Computed values

Task: estimate the r²SCAN result for a sheet of Pd3P2S8 in P-3m1 (2 layers).
Answer: CBM depth below vacuum 4.73 eV

Q: What does GGA-PBEsol give for N2 Nb1 Ta1 in Pmma, #51?
A: The a is 5.533 Å, the lattice parameter b is 2.952 Å and the lattice parameter c is 5.113 Å.

Task: estimate the PET-OMAD-S+D3(BJ) (machine-learned potential) result for a sheet of BiSb3Te6 in Cm (1 layer).
Answer: cleaving energy 0.77 J/m^2

Q: What does WC give for the (0 1 0) surface plane of Co1 Fe1 in Cmme, #67 (7.9-Å-thick slab)?
A: The WF is 4.69 eV.

Task: estimate the rev-vdW-DF2 result for a nanosheet of Pb1 Se3 Sn1 in P3m1, #156 (1L).
Answer: mean nearest-neighbor separation 2.792 Å, separation of the outermost nuclei along the surface normal 7.247 Å and a 3.994 Å

Q: What does GGA-PBE give for Zn substituting for Ga (Zn_Ga) in Al1 Ga1 N1 P1 in Pmm2, #25 (1-in-8 replacement)?
A: The density of electronic states g(E) within roughly 0.4 eV on either side of the Fermi level is 0.127 states/eV per atom.

Task: estimate the GLLB-SC result for Ge4 Pb2 S7 Se1 Sn2 in Cm, #8.
Answer: effective mass of electrons 0.36 m0

Q: What does LDA give for I substituting for Te (I_Te) (site 4 of 4) in Ge1 Sc4 Te7 in P-3m1, #164 (1-in-21 replacement) (remark: doubtful: the moment doesn't fit the electron count, so bands are partly filled on this k-mesh)?
A: The cell spin magnetic moment is 0.582 Bohr magnetons and the maximum local spin moment is 0.091 Bohr magnetons.